Fr$_{3}$GaF$_{6}$ (space group Fm$\bar{3}$m) by r2SCAN meta-GGA -> zz component of the Ga electric-field-gradient tensor in its principal axis system 0.00 ×10²¹ V/m², zz component of the F electric-field-gradient tensor in its principal axis system 7.48 ×10²¹ V/m², η$_{Q}$(F) 0.00
Y$_{2}$Rh$_{2}$Al (space group Immm) by r2SCAN meta-GGA -> zz component of the Y electric-field-gradient tensor in its principal axis system -4.89 ×10²¹ V/m², η$_{Q}$(Y) 0.46, zz component of the Rh electric-field-gradient tensor in its principal axis system -14.3 ×10²¹ V/m², η$_{Q}$(Rh) 0.66, zz component of the Al electric-field-gradient tensor in its principal axis system 3.94 ×10²¹ V/m², η$_{Q}$(Al) 0.57